Calculated properties

With DFT-HSE06, we obtain for oxygen vacancy near the a-Al₂O₃/a-InGa₃Zn₂O₈ interface (in the amorphous InGa₃Zn₂O₈, 1.1 Å away from interface 1) (remark: one site in one model; one charge is only metastable; the glass itself may hold the carrier; a lower structure may be missing; this method missed its lab check) an Et − Ev (+2/0), a-InGa₃Zn₂O₈ of 3.54 eV.